Simulation summary

Calculations on ScPt<sub>2</sub>Ag [#123] with PBEsol (remark: without LO-TO splitting) yield a highest-frequency Γ mode without LO–TO splitting of 227 1/cm. With SevenNet-l3i5 (machine-learned potential), we obtain for KLaO<sub>2</sub> [#194] (remark: without LO-TO splitting) a highest-frequency Γ mode without LO–TO splitting of 406 1/cm. Calculations on NaC<sub>9</sub>H<sub>7</sub>O<sub>7</sub> [#2] (-1% axial strain in the [001] direction) with r2SCAN+D3(BJ) (remark: without LO-TO splitting) yield a highest-frequency Γ mode without LO–TO splitting of 3590 1/cm. Calculations on LuAgPb [#186] with PET-OMat-S (machine-learned potential) (remark: without LO-TO splitting) yield a highest-frequency Γ mode without LO–TO splitting of 141 1/cm. Calculations on the lithium lanthanum selenide LiLaSe2 [R-3m, no. 166] with PBEsol (remark: without LO-TO splitting) yield a highest-frequency Γ mode without LO–TO splitting of 244 1/cm. Calculations on Sc<sub>5</sub>AgAu<sub>4</sub> [#123] with PET-OMat-S (machine-learned potential) (remark: without LO-TO splitting) yield a highest-frequency Γ mode without LO–TO splitting of 223 1/cm. With SevenNet-0 (machine-learned potential), we obtain for RuNi<sub>2</sub>Si<sub>2</sub> [#139] (remark: without LO-TO splitting) a highest-frequency Γ mode without LO–TO splitting of 559 1/cm. With PBEsol, we obtain for Li<sub>4</sub>LuSc<sub>3</sub>Te<sub>8</sub> [#12] (remark: without LO-TO splitting) a highest-frequency Γ mode without LO–TO splitting of 321 1/cm. Calculations on RbAuTeSe<sub>2</sub> [#15] with PET-OMat-S+D3(BJ) (machine-learned potential) (remark: without LO-TO splitting) yield a highest-frequency Γ mode without LO–TO splitting of 224 1/cm. Calculations on ordered Cd<sub>0.5</sub>Hg<sub>0.5</sub>S<sub>0.75</sub>Se<sub>0.25</sub> [#6] with PET-MAD-S 1.6 (machine-learned potential) (remark: without LO-TO splitting) yield a highest-frequency Γ mode without LO–TO splitting of 278 1/cm. With PET-OMAD-S (machine-learned potential), we obtain for Hf4Pt2In5 [P2/m] (remark: without LO-TO splitting) a highest-frequency Γ mode without LO–TO splitting of 179 1/cm. Calculations on ScPt2Sn [Cmcm] with PBEsol (remark: without LO-TO splitting) yield a highest-frequency Γ mode without LO–TO splitting of 242 1/cm. With r2SCAN, we obtain for CsSbTe2 [R3m] (remark: without LO-TO splitting) a highest-frequency Γ mode without LO–TO splitting of 150 1/cm. Calculations on Sb<sub>2</sub>S<sub>2</sub>Te [#139] with PBEsol (remark: without LO-TO splitting) yield a highest-frequency Γ mode without LO–TO splitting of 291 1/cm. With MACE-MPA-0 (machine-learned potential), we obtain for Ga<sub>4</sub>B<sub>3</sub>N<sub>7</sub> [#146] (remark: without LO-TO splitting) a highest-frequency Γ mode without LO–TO splitting of 898 1/cm. Calculations on Mo<sub>7</sub>Rh<sub>6</sub> [#166] with MACE-MPA-0 (machine-learned potential) (remark: without LO-TO splitting) yield a highest-frequency Γ mode without LO–TO splitting of 250 1/cm. With SevenNet-0 (machine-learned potential), we obtain for CaPAsO<sub>6</sub> [#149] (remark: without LO-TO splitting) a highest-frequency Γ mode without LO–TO splitting of 792 1/cm. Calculations on C<sub>4</sub>H<sub>5</sub>BrClN<sub>3</sub> [#2] (under an applied pressure of 0.5 GPa) with r2SCAN+D3(BJ) (remark: without LO-TO splitting) yield a highest-frequency Γ mode without LO–TO splitting of 3522 1/cm. With SevenNet-0 (machine-learned potential), we obtain for Co<sub>2</sub>AgRu<sub>4</sub> [#44] (remark: doubtful: it relaxed to a cell whose proportions differ from the given one's by over 8%; without LO-TO splitting) a highest-frequency Γ mode without LO–TO splitting of 225 1/cm. Calculations on Cu2In3Bi [Fmm2] with r2SCAN (remark: without LO-TO splitting) yield a highest-frequency Γ mode without LO–TO splitting of 140 1/cm. With PET-OMAD-S (machine-learned potential), we obtain for NbVRu<sub>3</sub>Pb<sub>2</sub> [#160] (remark: without LO-TO splitting) a highest-frequency Γ mode without LO–TO splitting of 233 1/cm. With PBEsol, we obtain for GaBP<sub>2</sub> [#160] (remark: without LO-TO splitting) a highest-frequency Γ mode without LO–TO splitting of 750 1/cm. With SevenNet-l3i5 (machine-learned potential), we obtain for Fe<sub>4</sub>IrIn<sub>5</sub> [#123] (remark: doubtful: it relaxed to a cell whose proportions differ from the given one's by over 8%; without LO-TO splitting) a highest-frequency Γ mode without LO–TO splitting of 211 1/cm. Calculations on Sc<sub>2</sub>Pt<sub>6</sub>B [#225] with LDA (remark: without LO-TO splitting) yield a highest-frequency Γ mode without LO–TO splitting of 607 1/cm. Calculations on Sr<sub>3</sub>Ir [#182] with PBEsol (remark: without LO-TO splitting) yield a highest-frequency Γ mode without LO–TO splitting of 154 1/cm. With MACE-MPA-0 (machine-learned potential), we obtain for ordered In<sub>0.75</sub>Ga<sub>0.25</sub>As<sub>0.5</sub>Sb<sub>0.5</sub> [#6] (remark: without LO-TO splitting) a highest-frequency Γ mode without LO–TO splitting of 200 1/cm. With SevenNet-l3i5 (machine-learned potential), we obtain for NbTaSi<sub>3</sub>C<sub>5</sub> [#156] (remark: without LO-TO splitting) a highest-frequency Γ mode without LO–TO splitting of 810 1/cm. Calculations on CoPt<sub>3</sub>Ni<sub>4</sub> [#12] with EAM (force field) (remark: without LO-TO splitting) yield a highest-frequency Γ mode without LO–TO splitting of 282 1/cm. Calculations on COSe [R3m] with LDA (remark: without LO-TO splitting) yield a highest-frequency Γ mode without LO–TO splitting of 1986 1/cm. With PET-MAD-S 1.6 (machine-learned potential), we obtain for Mg<sub>2</sub>GaAl<sub>2</sub> [#10] (remark: without LO-TO splitting) a highest-frequency Γ mode without LO–TO splitting of 340 1/cm. With rVV10, we obtain for C<sub>52</sub>H<sub>46</sub>Se<sub>4</sub> [#2] (remark: without LO-TO splitting) a highest-frequency Γ mode without LO–TO splitting of 3124 1/cm. With vdW-DF-C09, we obtain for BaZn<sub>2</sub>Bi<sub>2</sub> [#164] (remark: without LO-TO splitting) a highest-frequency Γ mode without LO–TO splitting of 140 1/cm.